Simulation summary

InGa4As5 (Cm, monoclinic), substitutional C on the As site (site 2 of 5), 1 of 15 replaced / DFT-r2SCAN (remark: doubtful: it includes the strain energy of another functional's geometry) / ΔE_sub: 2.28 eV
TiSnS2Te2 (P3m1, trigonal), substitutional As on the S site (next to 3 Sn), 1 of 8 replaced / PBE+D3(BJ) (remark: doubtful) / density of states N(E) averaged over approximately E_F ± 0.4 eV: 0.461 states/eV per atom
LiGd3Ag4 (Im-3m, cubic) / PET-OMat-S (machine-learned potential) / Debye temperature from elastic wave velocities: 167.7 K
ZrTiN2 (R-3m, rhombohedral) / DFT-PBEsol / density of states N(E) averaged over approximately E_F ± 0.2 eV: 0.385 states/eV per atom / mean carrier speed at the Fermi energy: 6.912 10⁵ m/s
Zr3Al (Pm-3m), (111) surface, 5.1 Å film / DFT (LDA) (remark: doubtful: it includes the strain energy of another functional's geometry) / γ_surf: 1.85 J m-2
tetragonal perovskite barium titanate, neutral native Ti interstitial, (001) biaxial strain ε = -1%, 40-atom cell, relative to the pure elements / DFT-PBE / formation energy: 3.82 eV
ferroelectric sodium nitrite (110), 14.8 Å thick / HSE06@PBE / computed min. direct gap: 4.422 eV [lab value: bulk NaNO2 (Imm2): optical gap = 3.14 eV (single crystal, 298 K, approximate, optical absorption edge)]
SnGeSeO3, isolated sheet / DFT-HSE06 / ionization potential (IP): 7.48 eV
rhodium germanide (11-20) (P63mc, hexagonal), 7.4 Å thick / DFT (LDA) / work function: 4.68 eV
MoCrB8 (P-1, triclinic) / MACE-MPA-0 (machine-learned potential) / V/N: 8.1 Å³/atom
In2Al3GaSb2As4 (C2, monoclinic) / DFT-PBEsol / electron effective mass m*: 0.04 m₀
Mo6InAs (Pm-3), Ga substituting for In, 1 in 4 / r2SCAN+SOC / ΔE_sub: -1.46 eV
Mg2CdZnO4 (R3m, rhombohedral) / MACE-MPA-0+D3(BJ) (machine-learned potential) (remark: without LO-TO splitting) / top zone-centre optical mode: 559 1/cm
magnesium orthostannate (100) (Pbam, orthorhombic), 5.2 Å thick / PBEsol+D3 / computed min. direct gap: 2.202 eV
Be3Ga (P-6m2, hexagonal) / DFT-PBE / computed E_g: 0.00 eV
RuNi (101) (P4/mmm, tetragonal), 10.6 Å thick / DFT-PBE / density of states N(E) averaged over approximately E_F ± 0.2 eV: 1.525 states/eV per atom
hafnium ditelluride (P-3m1, trigonal), neutral F in an interstitial position, supercell size: 27 atoms / PBE+D3(BJ) / density of states N(E) averaged over approximately E_F ± 0.4 eV: 0.281 states/eV per atom
InGaTe2 (I4/mcm, tetragonal), substitutional Sn on the Ga site, 1 of 8 replaced / DFT-PBEsol (remark: doubtful: the moment doesn't fit the electron count, so bands are partly filled on this k-mesh) / net spin magnetization integrated over the cell: 0.726 μB / maximum local spin moment: 0.080 μB
wurtzite AlN (P63mc), (10-10) surface, 5.4 Å film / MEAM (force field) / γ_surf: 1.60 J m-2
germanium phosphide (C2/m, monoclinic), isolated sheet, layer count 2 / PBE+D3 / direction-averaged hole mass m_h (harmonic mean): 0.381 m₀
Sb3GaSeS3Te2 (Cm), sheet, 1 layer / r2SCAN+D3(BJ) (remark: doubtful) / EA: 5.05 eV
Sn2CGe (R3m), neutral Sn vacancy (3-fold site), 28-atom cell, from the pure elements / DFT-PBEsol (remark: doubtful: it includes the strain energy of another functional's geometry) / formation energy: 2.38 eV
chromium sulfide bromide (Pmmn, orthorhombic), isolated sheet, 1L nanosheet / DFT (LDA) / energy of cleavage: 0.16 J m-2
TiNbO4 (Cmmm), (010) surface, 13.7 Å film / DFT-PBE / average nearest-neighbor distance ⟨d_NN⟩: 1.961 Å / slab thickness between the outermost nuclei: 12.97 Å / shortest interatomic contact: 1.826 Å